## Sr2TmNbO6 in Imm2
G0W0@r²SCAN results
remark: 4f levels left out
minimum direct gap from r²SCAN-based G₀W₀: 5.13 eV
difference between the direct and fundamental band gaps (G0W0 from r2SCAN): 0.01 eV

## Cs2LiPO4 in Cmc2_1, start: r²SCAN
G0W0@r²SCAN results
minimum direct gap from r²SCAN-based G₀W₀: 7.65 eV
difference between the direct and fundamental band gaps (G0W0 from r2SCAN): 0.00 eV

## Cs2KP in P6_3/mmc, start: r²SCAN
G0W0@r²SCAN results
minimum direct gap from r²SCAN-based G₀W₀: 1.02 eV
difference between the direct and fundamental band gaps (G0W0 from r2SCAN): 0.18 eV

## Tl3TaTe4 in I-43m, start: r²SCAN
G0W0@r²SCAN results
minimum direct gap from r²SCAN-based G₀W₀: 2.24 eV
difference between the direct and fundamental band gaps (G0W0 from r2SCAN): 0.08 eV

## K2CaSnTe4 in I-42m, start: r²SCAN
G0W0@r²SCAN results
minimum direct gap from r²SCAN-based G₀W₀: 2.30 eV
difference between the direct and fundamental band gaps (G0W0 from r2SCAN): 0.02 eV

## Li2Si2O5 in Ccc2
G0W0@r²SCAN results
minimum direct gap from r²SCAN-based G₀W₀: 9.09 eV
difference between the direct and fundamental band gaps (G0W0 from r2SCAN): 0.12 eV

## LiTlPo in Pnma, start: r²SCAN
G0W0@r²SCAN results
minimum direct gap from r²SCAN-based G₀W₀: 1.48 eV
difference between the direct and fundamental band gaps (G0W0 from r2SCAN): 0.36 eV

## Sr2CO4 in Pnma
G0W0@r²SCAN results
minimum direct gap from r²SCAN-based G₀W₀: 8.41 eV
difference between the direct and fundamental band gaps (G0W0 from r2SCAN): 0.00 eV

## Th3Ni3Bi4 in I-43d, start: r²SCAN
G0W0@r²SCAN results
minimum direct gap from r²SCAN-based G₀W₀: 1.19 eV
difference between the direct and fundamental band gaps (G0W0 from r2SCAN): 0.16 eV

## ThP2O7 in R-3, start: r²SCAN
G0W0@r²SCAN results
minimum direct gap from r²SCAN-based G₀W₀: 8.58 eV
difference between the direct and fundamental band gaps (G0W0 from r2SCAN): 0.00 eV

## cubic perovskite KMgH3
G0W0@r²SCAN results
minimum direct gap from r²SCAN-based G₀W₀: 7.40 eV
difference between the direct and fundamental band gaps (G0W0 from r2SCAN): 2.17 eV

## TlSn2IrS6 in C2/m, start: r²SCAN
G0W0@r²SCAN results
minimum direct gap from r²SCAN-based G₀W₀: 2.29 eV
difference between the direct and fundamental band gaps (G0W0 from r2SCAN): 0.39 eV

## Rb3CdF5 in P4/mmm, start: r²SCAN
G0W0@r²SCAN results
minimum direct gap from r²SCAN-based G₀W₀: 8.58 eV
difference between the direct and fundamental band gaps (G0W0 from r2SCAN): 1.01 eV

## PdSeCl in C2/m, start: r²SCAN
G0W0@r²SCAN results
minimum direct gap from r²SCAN-based G₀W₀: 1.67 eV
difference between the direct and fundamental band gaps (G0W0 from r2SCAN): 0.33 eV

## LiBaSb in Pnma, start: r²SCAN
G0W0@r²SCAN results
minimum direct gap from r²SCAN-based G₀W₀: 1.38 eV
difference between the direct and fundamental band gaps (G0W0 from r2SCAN): 0.00 eV

## (H3O)LiSO4 in R3
G0W0@r²SCAN results
minimum direct gap from r²SCAN-based G₀W₀: 9.35 eV
difference between the direct and fundamental band gaps (G0W0 from r2SCAN): 0.06 eV